At the DFT-LDA level, YB(1 0 0) [Cmcm] (3.5 Å thick layer) (remark: doubtful) shows a DOS within ~0.2 eV of E_F of 0.702 states/eV per atom.
According to HSEsol, Au3Co2Ti3(10-10) [P-62m] (5.9 Å thick layer) has a DOS within ~0.2 eV of E_F of 0.561 states/eV per atom.
At the optB86b-vdW level, Mg3Ge2(1 0 1) [P43212] (9.9 Å thick layer) shows a DOS within ~0.2 eV of E_F of 0.248 states/eV per atom.
According to HSE03+SOC, Hf2CN [P4/nmm] has a DOS within ~0.2 eV of E_F of 0.158 states/eV per atom.